Simulation summary

* α-cristobalite SiO2(101) with 4.9 single silanols per nm², C atom (in C7H12HfNS; bonded to 3 H and N; one of 2 alike) of the adsorbed product of the step O-Hf(C5H5)(NMe2)2* + H2S → O-Hf(C5H5)(NMe2)(SH)* + HNMe2 (earlier: HfCp(NMe2)3 binds at O-H and loses NMe2 as HNMe2), coverage 0.61 per nm²: HSE06 ΔSCF on r2SCAN+rVV10 geometries (remark: its lab check passed, but had no case like this; the product may have lower forms) C 1s core ionization energy (relative to the vacuum level of the surface with no adsorbate, calibrated using one experimental peak) 291.05 eV